Compound & Space group & Theory & Result \\
\hline
W2Ru & P4/mmm & PBEsol & mean density of states in a window of roughly ±0.2 eV centred on E$_F$ 1.129 states/eV per atom; direction-averaged Drude plasma frequency 5.362 eV; ω$_p$ (basal plane) 5.353 eV; ħω_p,c 5.380 eV; orientation-averaged ρλ product 7.289 10⁻¹⁶ Ω m²; ρλ perpendicular to the c-axis 6.870 10⁻¹⁶ Ω m² \\
Mg2Rh & I4/mcm & N12-SX & mean density of states in a window of roughly ±0.2 eV centred on E$_F$ 0.269 states/eV per atom \\